First-principles data

[LC-ωPBE-D3(BJ)/SMD//B3LYP-D4 with no outer waters] solution equilibrium [Ga(H2O)6]^3+ + C10H8N2 <=> [Ga(C10H8N2)(H2O)4]^3+ + 2 H2O with water as the solvent, ligand, in any protonation state: 2,2′-bipyridine (remark: the same calculation in ωB97M-V/SMD missed its lab check; the method's mean absolute error on like measurements is 10.4 log units): log K for binding at 25 °C = 16.4
[LAK on r2SCAN geometries] amorphous In-Ga-Zn-O (In:Ga:Zn = 3:2:1), H atom (neighbours Zn at 1.64 Å (which has 3 O), In at 1.86 Å (5 O); nearest O at 2.56 and 2.61 Å) at interstitial H (charge -1; as H on metal; nearest metals Zn at 1.6 Å, In at 1.9 Å, In at 2.8 Å, Ga at 3.1 Å and In at 3.4 Å) (remark: such values missed their lab check, which had only other elements; a learned potential made the glass; usually not the lowest form at this charge; includes a lasting rearrangement of the glass): ²H QCC (C_Q) = 0.088 MHz, quadrupolar asymmetry = 0.11
[r2SCAN] Ge in Fd-3m, ordered alloy with S on 1 of 16 Ge sites, neutral Ge15S cell of symmetry R3m, in tension along [111], other stresses relaxed: σ_true (tension, ε = 1%) = 0.98 GPa, σ_true (tension, ε = 2.5%) = 2.17 GPa, σ_true (tension, ε = 5%) = 4.14 GPa, σ_true (tension, ε = 7.5%) = 6.02 GPa, σ_true (tension, ε = 10%) = 7.66 GPa, σ_true (tension, ε = 12.5%) = 9.02 GPa
[r2SCAN on r2SCAN+rVV10 geometries] pristine monoclinic HfO2(-111), Co atom (in C12H10Co2O6; bonded to 6 C and Co) of reacted dicobalt hexacarbonyl tert-butylacetylene (rearranged), coverage 0.76 × 10¹⁴ cm⁻² (remark: other products may be lower; less sure, as electrons probably drifted into a level that the hole pulls down): Bader charge of Co with the core hole (hole charge included) = 0.42 e, Bader electrons gained by the adsorbate upon core-hole creation (overestimates the charge transfer) = 0.21
[RPBE ΔSCF on r2SCAN+rVV10 geometries] clean Mo(110) surface, C atom (in C5H5Co; bonded to H, 2 C and Co; one of 5 alike) of the adsorbed product of the step CoCp2 → Co(C5H5)* + C5H5*, coverage 0.89 × 10¹⁴ cm⁻² (remark: its lab check passed, but had no case like this; the product may have lower forms): BE(C 1s) relative to the Fermi edge with single-line experimental calibration = 284.55 eV
[r2SCAN+rVV10] gadolinium–silicon co-doped tetragonal Hf0.5Zr0.5O2 (P42/nmc), on 12.5% and 6.25% of cation sites respectively, with 3.12% of O sites vacant as compensation, no applied stress, one SQS realization with cell contents Hf13Zr13Gd4Si2O62 (remark: this method missed its lab check; the tetragonal cell is distorted, and is tetragonal only on average): ε_r^S (static, mean) = 29.5, minimum principal value of the static relative permittivity tensor at fixed strain = 26.3, intermediate principal value of the clamped static dielectric tensor = 30.2, ε_max^S (static, largest principal value) = 31.9
[r2SCAN] amorphous oxide of In and Zn in the atomic ratio 5:1, In atom (bonded to 5 O; to 6 O without the defect; 2.56 Å from the defect) at an O vacancy holding one H (charge +1; as H on metal; the missing O was bonded to 3 In and 1 Zn; nearest metals In at 2.1 Å, In at 2.2 Å, In at 2.6 Å, Zn at 3.3 Å and In at 3.4 Å) (remark: such values missed their lab check, which had only other elements; a learned potential made the glass): indium-115 quadrupolar coupling C_Q = -311 MHz, quadrupolar asymmetry = 0.65
[r2SCAN+rVV10//rev-vdW-DF2] Si2Cl6/C54-TiSi2(111) (Si termination, I precoverage 5.1 nm⁻²), periodic surface cell of 1.36 square nanometres (remark: the same calculation in rev-vdW-DF2 missed its lab check on clean surfaces): chemisorption or physisorption energy (negative if bound) = -0.52 eV, ΔE_ads relative to the clean surface (positive = weaker adsorption) = -0.02 eV
[HSE06 at r2SCAN's lattice] hexagonal GaN, sodium-on-gallium substitution, charge +1, C3v symmetry, local vibrational mode: the 3rd highest of 3, mostly of atoms other than the defect's Na, in a phonon gap (remark: its lab check passed, but had no case like this; the ground state's spin is unsure): harmonic vibrational frequency = 449 cm^-1
[HISS] wurtzite ZnO in P63mc, tin-on-zinc substitution next to hydrogen in an interstitial position, M_tot = 1 μ_B at q = +2, M_tot = 0 μ_B at q = +1 (remark: one charge is never the lowest (negative U); the pair isn't bound at some charges; such values missed their lab check): relaxation energy in charge state +2, from the equilibrium geometry of charge state +1 = 0.97 eV, Huang–Rhys factor on the q = +2 potential energy surface, starting from the q = +1 structure = 29, ħΩ (charge +2, +2/+1 configuration coordinate) = 29 meV, relaxation energy in charge state +1, from the equilibrium geometry of charge state +2 = 1.02 eV, Huang–Rhys factor on the q = +1 potential energy surface, starting from the q = +2 structure = 29, ħΩ (charge +1, +2/+1 configuration coordinate) = 31 meV
[rev-vdW-DF2//r2SCAN+rVV10] Si(110) with a single hydrogen atom chemisorbed on each first-layer silicon atom, etch step (*Si)(*SiH)2SiF + HF(g) + H2O(g) → (*Si)(*SiH)SiF2 + *SiH2 + H2O(g) (HF breaking the Si-Si chain bond, with H2O as the proton's relay), lateral cell size: 1.25 nm² (remark: not checked against measurements): energy change on co-adsorbing the two unreacted molecules (negative means bound) = -0.79 eV, energy of reaction for infinitely separated reactants and products = -0.27 eV, reaction energy ΔE_r (free reactants to adsorbed products, desorption excluded) = -0.46 eV, E_des of the gaseous product = 0.19 eV
[DD-RSH-CAM] rutile GeO2 in P42/mnm, K on Ge's site (remark: a charge may not be stable): free-to-bound emission linewidth at room temperature (hole capture in charge state -2) = 0.76 eV
[transition-state theory on PBEsol] Ta adatom on Pd(111) (remark: the same calculation in r2SCAN+rVV10 missed its lab check on barriers; the prefactor is assumed, and may be tenfold off; only a scale, as the barrier is under 3 kT): single-path hopping rate in the most favourable direction at 100 °C = 6.9e+11 s⁻¹, single-path hopping rate in the most favourable direction at 250 °C = 1.9e+12 s⁻¹, single-path hopping rate in the most favourable direction at 400 °C = 3.7e+12 s⁻¹
[r2SCAN] cubic ZrC in Fm-3m, Sb solute, chemical potentials bounded by the elemental phases or spontaneous vacancy formation, competing compounds not considered (remark: this method missed its lab check; this route is in doubt): activation energy for Zr-vacancy-mediated diffusion at equilibrium under Zr-rich conditions, referenced to the most stable site = 11.57 eV, equilibrium activation energy Q for diffusion via Zr vacancies in the C-rich limit, measured from its lowest-energy site = 8.83 eV
[r2SCAN+rVV10//rev-vdW-DF2] SiH3SiH2 adsorbed on Ru/Si-terminated CsCl-type RuSi(110) precovered with 16.5 Ru per nm², 0.97 nm² cell (remark: the same calculation in rev-vdW-DF2 missed its lab check on clean surfaces; may include the slab's own magnetism; the program warned about an electronic state; an adsorbed state may be short-lived; a bond is so stretched that an adsorbate may be little more than its pieces): ΔE_ads relative to the clean surface (positive = weaker adsorption) = -0.12 eV
[RPBE//rev-vdW-DF2] reaction NiH(tmeda)Cl* → Ni(tmeda)Cl* + H* on Al-terminated NiAl(100), tmeda: tetramethylethylenediamine: activation energy from the adsorbed reactant = 0.49 eV